As measured, LiYF4 (I41/a) has a band gap of 10.48 eV. When lithium yttrium tetrafluoride (I4₁/a, tetragonal) is calculated with DD-r2SCANH with spin-orbit coupling, the calculated band gap is 13.65 eV.

We ran hybrid DFT (HSE06) on rubidium hexafluorozirconate (P-3m1, trigonal) and found that its calculated band gap is 9.14 eV.

When Zr₂Ge (I4/mcm, tetragonal) is calculated with DFT (PBEsol), the calculated band gap is 0.00 eV.

When Ag₂Hg (Immm, orthorhombic) is calculated with DFT (r2SCAN), the calculated band gap is 0.00 eV.

We ran DD-RSH-CAM with spin-orbit coupling on PbBi2O3(TeO3) (Cmc21) and found that its calculated band gap is 3.53 eV.

We ran hybrid DFT (HSE06) on K₂LiYF₆ (Fm-3m, cubic) and found that its calculated band gap is 8.99 eV.

When sodium wolframate (Fd-3m, cubic) is calculated with hybrid DFT (HSE06), the calculated band gap is 6.76 eV.

We ran DFT (r2SCAN) on Mg₂Ga (I4₁/amd, tetragonal) and found that its calculated band gap is 0.00 eV.

When Li5AgAs2 (P3m1) is calculated with hybrid DFT (HSE06), the calculated band gap is 0.87 eV.

When titanium nitride fluoride (P4/nmm, tetragonal) is calculated with hybrid DFT (HSE06), the calculated band gap is 2.54 eV.

When BePdS₂ (P-4m2, tetragonal) is calculated with hybrid DFT (HSE06), the calculated band gap is 1.92 eV.

When SnP (P2/m) is calculated with hybrid DFT (HSE06), the calculated band gap is 0.00 eV.